Calculated properties

Mg4Zn3 (No. 191), neutral He interstitial defect (He_{i}), 42-atom supercell, Zn-rich conditions by r2SCAN → formation energy E_f 1.81 eV
Sc8PdCu2 (C2/m), neutral Cu vacancy, 33-atom cell, from the pure elements by r2SCAN → formation energy E_f 1.37 eV